TaV₂B₄ in Immm; DFT (r2SCAN); hyperbolic bandwidth 0.00 eV
La₃YSc₄O₁₂ in Pm, p-type transport; r²SCAN with spin–orbit coupling; largest ratio of power factor to scattering time at 900 K 22 ×10¹⁰ W/(m K² s)
AgMnIn4S8 in R3m; DFT (r2SCAN); one-dimensional rms displacement of Ag atoms at 0 K 0.048 Å; one-dimensional rms displacement of Mn atoms at 0 K 0.048 Å; one-dimensional rms displacement of In atoms at 0 K 0.042 Å; one-dimensional rms displacement of S atoms at 0 K 0.053 Å
UNiSi in Pnma; DFT (r2SCAN); U-site μ_spin magnitude (incl. SOC) 1.83 Bohr magnetons
KBiHgBr6 in P312; r²SCAN+rVV10; V_zz at the Hg nucleus -0.40 ×10²¹ V/m²; EFG asymmetry parameter η at the Hg site 0.00; abs(C_Q) for Hg 3.73 MHz; position of the highest-frequency peak in the mercury NQR spectrum 1.86 MHz
ScIrIn₂ in Cmcm, 193Ir Mössbauer resonance; DFT (r2SCAN); quadrupole splitting (QS) at the Ir site -2.26 mm/s; V_zz at the Ir nucleus -13.3 ×10²¹ V/m²; EFG asymmetry parameter η at the Ir site 0.82
rhombohedral LAO, pair made of a nitrogen dopant on an oxygen site and the hydrogen interstitial (N_O–Hᵢ); PBE0 (remark: the host may rearrange around N_O–H_i(+2)); (+4/+2) charge transition level above the VBM 1.34 eV; (+2/0) charge transition level above the VBM 1.45 eV
full-Heusler Fe₂NbAl; DFT (r2SCAN); electron polaron mass 0.29 m_e
F4̄3m BN(111)B/R3̄c CaCO₃(0001) junction; r²SCAN+rVV10 with HSE06 band edges; valence band offset E_v(BN) − E_v(CaCO₃) 1.32 eV; conduction band offset E_c(BN) − E_c(CaCO₃) -0.02 eV
Y2MnPd9 in P4/mmm; r²SCAN with spin–orbit coupling; m_orb(Y) for M ∥ c 0.002 Bohr magnetons; m_orb(Mn) for M ∥ c 0.014 Bohr magnetons; m_orb(Y) for M ∥ [110] 0.002 Bohr magnetons; m_orb(Mn) for M ∥ [110] 0.013 Bohr magnetons
Na2Mn2TiSe6 in C2/m; r²SCAN with spin–orbit coupling; orbital magnetic moment of manganese with spins along [−0.19 0.16 1] 0.024 Bohr magnetons; orbital magnetic moment of manganese with spins along [1 0.35 0.31] 0.020 Bohr magnetons
Fr3Co2Cl8 in R-3m; hybrid DFT (HSE06); magnitude of the largest Co magnetic moment within atomic spheres 3.00 Bohr magnetons; magnitude of the largest Cl magnetic moment within atomic spheres 0.18 Bohr magnetons
La₆Al₂C in Fm3̄m; DFT (r2SCAN); shortest La–C bond length 2.51 Å; shortest La–Al bond length 3.61 Å
Hf2FePt in P4/mmm; DFT (r2SCAN); V_zz at the Hf nucleus 3.22 ×10²¹ V/m²; abs(C_Q) for Hf 263 MHz; position of the highest-frequency peak in the hafnium NQR spectrum 56.3 MHz
pyrochlore bismuth platinate, manganese dopant on a platinum site (MnPt), chemical potential limit: equilibrium with host decomposition phases; r²SCAN with HSE06 band edges (remark: further charges may be stable); formation energy (charge 0, Fermi level at VBM) 0.24 eV; formation energy (charge -1, Fermi level at VBM) 1.43 eV
BaSr₃Pd in Pmn2₁; r²SCAN+rVV10; V_zz at the Ba nucleus -4.72 ×10²¹ V/m²; EFG asymmetry parameter η at the Ba site 0.06; abs(C_Q) for Ba 27.0 MHz; position of the highest-frequency peak in the barium NQR spectrum 13.5 MHz; V_zz at the Pd nucleus 3.33 ×10²¹ V/m²; EFG asymmetry parameter η at the Pd site 0.45